Within transition-state theory on rev-vdW-DF2//r²SCAN+rVV10, bis(2,4-dimethylpentadienyl)ruthenium adsorbed on methyl-terminated amorphous SiO₂ with residual OH (2.8 Si-CH₃ and 1.4 OH per nm²), a model of SiOCH (A = 1.45 nm² per cell) (remark: not checked against measurements; one patch of a glass that a learned potential made; the slab may have a lower form) is found to have an Arrhenius activation energy of molecular desorption at 250 °C of 0.65 eV, a decadic logarithm of the molecular desorption rate constant in s⁻¹ at 150 °C of 10.3, a decadic logarithm of the molecular desorption rate constant in s⁻¹ at 250 °C of 11.8 and a decadic logarithm of the molecular desorption rate constant in s⁻¹ at 350 °C of 12.8.
MoO2Cl2 adsorbed on a full inhibitor layer of 1,2,4-triazole (bound by triazole + NH2* → C2H2N3* + NH3; 3.4 per nm²) on amorphous Si₃N₄ with 4.3×10¹⁴ cm⁻² NH₂ and 4.3×10¹⁴ cm⁻² NH (A = 1.16 nm² per cell) was studied in transition-state theory on HSE06-D3(BJ)//r²SCAN+rVV10 (remark: not checked against measurements; one patch of a glass that a learned potential made; the slab has a lower form; with estimated vibrations), where its Arrhenius activation energy of molecular desorption at 400 °C equals 1.32 eV, its decadic logarithm of the molecular desorption rate constant in s⁻¹ at 250 °C equals 5.0, its decadic logarithm of the molecular desorption rate constant in s⁻¹ at 400 °C equals 7.9 and its decadic logarithm of the molecular desorption rate constant in s⁻¹ at 550 °C equals 9.6.
Within transition-state theory on optB88-vdW//r²SCAN+rVV10, tricarbonyl(cycloheptatriene)molybdenum adsorbed on a full inhibitor layer of ethanol (bound by EtOH + OH* → C2H5O* + H2O; 5.4 per nm²), less one molecule per cell, on amorphous Al₂O₃ surface bearing 7.2 OH groups per nm² (A = 1.11 nm² per cell) (remark: not checked against measurements; one patch of a glass that a learned potential made; the slab has a lower form; with estimated vibrations) is found to have an Arrhenius activation energy of molecular desorption at 250 °C of 1.12 eV, a decadic logarithm of the molecular desorption rate constant in s⁻¹ at 150 °C of 5.9, a decadic logarithm of the molecular desorption rate constant in s⁻¹ at 250 °C of 8.4 and a decadic logarithm of the molecular desorption rate constant in s⁻¹ at 350 °C of 10.1.
MoF6 adsorbed on a full inhibitor layer of acetic acid (bound by AcOH → C2H3O2* + ½ H2; 7.4 per nm²), less one molecule per cell, on bare (110) face of tungsten (A = 1.48 nm² per cell) was studied in transition-state theory on rev-vdW-DF2//r²SCAN+rVV10 (remark: not checked against measurements; each molecule is taken to wait as the bound ion; the adsorbed precursor is ionized, so this holds only at about one per cell; with estimated vibrations), where its Arrhenius activation energy of molecular desorption at 400 °C equals 1.44 eV, its decadic logarithm of the molecular desorption rate constant in s⁻¹ at 250 °C equals 1.4, its decadic logarithm of the molecular desorption rate constant in s⁻¹ at 400 °C equals 4.6 and its decadic logarithm of the molecular desorption rate constant in s⁻¹ at 550 °C equals 6.5.
Within transition-state theory on optB88-vdW//r²SCAN+rVV10, bis(ethylcyclopentadienyl)ruthenium adsorbed on a full inhibitor layer of hexamethyldisilazane (bound by SiMe3(NHSiMe3) → Si2C6H18N* + ½ H2; 1.7 per nm²), less one molecule per cell, on bare TiN(100) surface (A = 1.78 nm² per cell) (remark: not checked against measurements; with estimated vibrations) is found to have an Arrhenius activation energy of molecular desorption at 250 °C of 1.39 eV, a decadic logarithm of the molecular desorption rate constant in s⁻¹ at 150 °C of 1.6, a decadic logarithm of the molecular desorption rate constant in s⁻¹ at 250 °C of 4.8 and a decadic logarithm of the molecular desorption rate constant in s⁻¹ at 350 °C of 7.0.
Within transition-state theory on HSE06-D3(BJ)//r²SCAN+rVV10, tetrakis(tert-butoxo)hafnium adsorbed on a full inhibitor layer of (dimethylamino)trimethylsilane (bound by SiMe3(NMe2) + H* → SiC3H9* + C2H7N; 2.5 per nm²) on amorphous HfO₂ surface bearing 6.7 OH groups per nm² (A = 1.19 nm² per cell) (remark: not checked against measurements; crowded by its periodic images; one patch of a glass that a learned potential made; with estimated vibrations) is found to have an Arrhenius activation energy of molecular desorption at 250 °C of 0.98 eV, a decadic logarithm of the molecular desorption rate constant in s⁻¹ at 150 °C of 9.2, a decadic logarithm of the molecular desorption rate constant in s⁻¹ at 250 °C of 11.4 and a decadic logarithm of the molecular desorption rate constant in s⁻¹ at 350 °C of 12.9.
Within transition-state theory on optB88-vdW//r²SCAN+rVV10, HCOOH adsorbed on bare Mo(110) (1.12 nm² cell) (remark: not checked against measurements) is found to have an Arrhenius activation energy of molecular desorption at 250 °C of 1.67 eV, a decadic logarithm of the molecular desorption rate constant in s⁻¹ at 150 °C of -1.8, a decadic logarithm of the molecular desorption rate constant in s⁻¹ at 250 °C of 2.1, a decadic logarithm of the molecular desorption rate constant in s⁻¹ at 350 °C of 4.6 and a decadic logarithm of the molecular desorption rate constant in s⁻¹ at 450 °C of 6.4.